Crystal  Space group  Method  Calculated smallest direct band-gap energy E$_{g}$,dir [eV]  experiment
CdMn$_{3}$O$_{4}$ (cadmium manganese oxide)  #221  r2SCAN+U  1.48  -
CuMnF$_{4}$ (copper manganese fluoride)  #2  HSE  2.55  -
NaP  P212121  HSE  1.59  -
TlI (thallium iodide)  #87  HSE  2.69  TlI (Cmcm): band gap = 2.79 eV